First-principles data

LiAuH2 [R-3m, No. 166] by B1WC → computed minimum vertical band gap 1.299 eV